Calculated properties

According to DFT-r2SCAN, Y6PtZn5 in Cmmm has a bulk elastic modulus of 73 GPa.
At the DFT-HSE06 level, As1 Ca1 Cl1 Eu1 in R3m shows a theoretical E_g of 1.16 eV.
At the DFT-r2SCAN level, Ca2Pd2Ag in Immm shows a mean net atomic charge of Ca from Bader analysis of 1.37 e, a mean net atomic charge of Pd from Bader analysis of -1.08 e and a mean net atomic charge of Ag from Bader analysis of -0.57 e.
At the r2SCAN+rVV10 level, F4 Mn1 O2 in P1̄ shows a Drude plasma frequency of 0.90 eV, a square root of the mean-square Fermi velocity of 1.14 ×10⁵ m/s, a ρ_0λ product of 77.4 ×10⁻¹⁶ Ω m², a ħω_p,min of 0.12 eV, a maximum plasma frequency of 1.51 eV and a resistivity–mean free path product along the best axis of 29.1 ×10⁻¹⁶ Ω m².
At the r2SCAN+rVV10 level, K3 Np1 Se4 in P2/c shows a volume per atom of 31.4 Å³ per atom.
According to DFT-r2SCAN, Hf3 N4 Zr1 in P6₃/mmc has a ρ × λ (worst axis) of 20.6 ×10⁻¹⁶ Ω m².
At the r2SCAN+U shifted to the HSE06 gap level, Ni1 O6 Sr2 Te1 in I4/m shows an ordinary index n_o at 589 nm (E ⊥ c) of 1.98 and a n_c(589 nm) of 2.00.
According to DFT-r2SCAN, Al1 Mg2 Pd3 in Cmmm (remark: metallic, and in good metals electrons carry most of the heat) has a Pugh ratio (K/G) of 3.14, a longitudinal sound velocity of 4.84 km/s, a shear wave velocity of 2.29 km/s, a mean sound speed of 2.58 km/s, a T_D of 310 K and a lower limit of lattice thermal conductivity of 0.85 W m-1 K-1.